DFT results

At the r2SCAN+rVV10 level, BiGa2Sb (space group I-42d) shows a principal EFG component V_zz at the Ga site of 1.09 ×10²¹ V/m², a gallium electric field gradient (EFG) asymmetry parameter of 0.94, a Ga quadrupolar coupling magnitude of 4.52 MHz, a highest ν_NQR(Ga) of 2.57 MHz, a principal EFG component V_zz at the Bi site of -0.19 ×10²¹ V/m² and a bismuth electric field gradient (EFG) asymmetry parameter of 0.00.

At the r2SCAN level, SrRuO3 (SRO) (space group Cmcm) shows a principal EFG component V_zz at the Sr site of 6.55 ×10²¹ V/m², a strontium electric field gradient (EFG) asymmetry parameter of 0.22, a Sr quadrupolar coupling magnitude of 48.3 MHz, a highest ν_NQR(Sr) of 8.02 MHz, a principal EFG component V_zz at the Ru site of 12.5 ×10²¹ V/m² and a ruthenium electric field gradient (EFG) asymmetry parameter of 0.10.